Computed values

* adsorbate-free α-Al2O3(0001), ordered monolayer of the carboxylic acid C13H10O2 (R-COOH → RCOO* + H*, R = biphenyl-4-yl, H* on a surface anion), 5.11 molecules per nm², 2 per cell: r2SCAN+rVV10 on rev-vdW-DF2 geometries (remark: not checked against measurements) per-molecule reaction energy ΔE_r (from the uncoated surface and gaseous reactant, ΔE_r < 0 favorable) -2.99 eV